WC run on tetragonal Na2InAlSe4 (sodium indium aluminum selenide) (I-4) finished: elastic stiffness constant C33 = 20.08 GPa, elastic stiffness constant C44 = 14.12 GPa, Poisson's ratio (Voigt–Reuss–Hill average) = 0.347, longitudinal sound velocity v_l (polycrystalline) = 3.100 km s⁻¹, polycrystalline transverse sound velocity = 1.501 km s⁻¹, Θ_D (elastic) = 165.4 K
rigid-ion Morse (force field) run on LiNbO3-type SnZnO3 finished: volume = 11.0 Å^3/atom